DFT results

NiO(OH) [Cm] by HSE06 => HSE06 band gap 1.72 eV [observed: NiO(OH) (phase not stated): optical gap = 1.75 eV (approximate, n-type, charged electrode material, optical absorption)]